Simulation summary

According to GGA-PBEsol, MgZrIrTl (F-43m, No. 216) (remark: doubtful) has a mean electronic relative permittivity of 22.46, a mean lattice thermal conductivity at 300 K of 3.400 W/(m K), a mean lattice thermal conductivity at 300 K with a single isotope of each element of 3.414 W/(m K) and a long-wavelength refractive index (mean over directions) of 4.739. At the LDA level, ordered Cd0.75Hg0.25Se (P-43m, No. 215) (remark: doubtful: it includes the strain energy of another functional's geometry) shows an energy of mixing from CdSe and HgSe in the F-43m structure of 3.313 meV/atom. At the vdW-DF2 level, ordered MoSe0.5Te1.5 (Pm, No. 6) shows a density of states within about 0.2 eV of the Fermi level of 0.289 states/eV per atom. According to optB88-vdW, Cs2LiRhCl6 (P-3m1) has a lowest optical phonon at the zone centre (negative if imaginary) of 47.84 cm⁻¹. At the r²SCAN level, Ga2Al2PBi3 (Amm2, No. 38) shows a volume of 29 Å³ per atom. At the PBEsol+DMFT level, AlVGe (P4/nmm, No. 129) shows a largest lasting moment of a d shell in the paramagnet of 0.276 μB, a largest instantaneous moment of a d shell of 1.822 μB and a mass enhancement of the quasiparticles of 1.278. At the r²SCAN level, CaMg2Sb2 (P-3m1, No. 164) (+1.5% uniaxial strain along [11-20]) shows an energy relative to the unstrained cell of 1.430 meV/atom and a uniaxial stress, positive in tension of 1.083 GPa. According to LDA, hafnon (HfSiO4) (+1% biaxial strain in the (110) plane) has a calculated smallest direct gap of 5.780 eV.